First-principles data

compound & space group & case & theory & remark & magnetic moment per atom [Bohr magnetons per atom] \\
\hline
monoclinic Cr2 Mg2 O7(110) surface & C2/m & t_film = 4.9 Å & HSEsol & - & 0.2 \\
tetragonal Fe3 La1 Ta2(110) surface & P4/mmm & t_film = 6.4 Å & HSE06 & - & 0.8 \\
triclinic Br4 Co3 Cr1 Te4 & P1 & - & optB88-vdW & - & 0.2 \\
tetragonal As1 Nd1 O1 Ru1 & P4/nmm & - & mBEEF & - & 0.8 \\
orthorhombic Co1 Fe3 Mn1(100) surface & Imm2 & t_film = 6.0 Å & LDA & doubtful & 1.2 \\
orthorhombic Cu6 Fe1 Pd5(001) surface & Immm & t_film = 11.5 Å & r2SCAN & - & 0.3 \\
hexagonal Ga2 Tb1 & P6/mmm & - & optPBE-vdW & - & 2.0 \\
tetragonal Nd1 Ni2 Sb2 & P4/nmm & - & HSE06 & - & 0.8 \\